Calculated properties

revPBE gives BaInBO3F2 (space group P-62c) (remark: doubtful) a direction-averaged hole mass m_h (harmonic mean) of 5.234 m_e.
DFT (PBEsol) gives RuPtO4 (space group Cmmm) (+1.5% uniaxial strain along [010]) a volume of 10.7 Å³/atom.
PET-OMAD-S (machine-learned potential) gives WN (space group P63/mmc) a formation energy of -0.37 eV atom⁻¹. When WN (δ, WC-type, P-6m2) is measured, the formation enthalpy is -24.5 kJ/mol (298 K).
SevenNet-0 (machine-learned potential) predicts that MgSn2O4 (space group R3m) has an energy per atom referenced to the Imma structure of 113.0 meV atom⁻¹.
DFT (PBEsol) gives HfTiZr2Se8 (space group C222) (remark: doubtful: it includes the strain energy of another functional's geometry) a formation energy of -1.10 eV atom⁻¹.
DFT (PBE) gives tetragonal LaOCl (space group P4/nmm) an incompressibility of 68 GPa.
DFT (PBE) gives a sheet of HfWS2Se2 (remark: doubtful) an E_vac − E_F of 5.52 eV.
MACE-MPA-0 (machine-learned potential) gives Pb2AlNbO6 (space group Pmm2) (remark: without LO-TO splitting) a top zone-centre optical mode of 651 cm^-1.
DFT (PBE) predicts that Ba2CuCrF8 (space group Fmmm) has a total magnetic moment per atom of 0.38 μ_B/atom.
DFT (PBEsol) predicts that La3Ge2N3O4 (space group I-4m2) has a direction-averaged hole mass m_h (harmonic mean) of 1.059 m_e.
DFT (PBEsol) predicts that TaNbV2O10 (space group P4) (+0.8% uniaxial strain along [001]) has a lattice constant a of 6.783 angstrom, a c of 4.034 angstrom, a calculated density of 4.793 g/cm³, a mean distance to the closest neighbouring atom of 1.737 angstrom, a min. Ta–1NN distance of 1.828 angstrom and a longest Ta bond length in the first coordination shell of 2.206 angstrom.
DFT-LDA predicts that PbHgTe2 (space group R-3m) has a near-Fermi-level density of states (DOS, window half-width ≈ 0.2 eV) of 0.373 states/eV per atom and a mean carrier speed at the Fermi energy of 6.559 10⁵ m/s.
DFT (PBE) gives Y2Co5Si4 (space group Cmce) a total magnetic moment per atom of 0.00 μ_B/atom.
DFT-LDA gives IrNi3CuAl5 (space group P4mm) a near-Fermi-level density of states (DOS, window half-width ≈ 0.2 eV) of 0.303 states/eV per atom.
PBEsol+D3(BJ) predicts that Sn2CTe6 (space group C222) has a calculated energy band gap of 0.00 eV.
DFT (PBE) gives ZnSnO2 (space group Pm) (+0.75% biaxial strain in the (001) plane) a volume of 15.8 Å³/atom.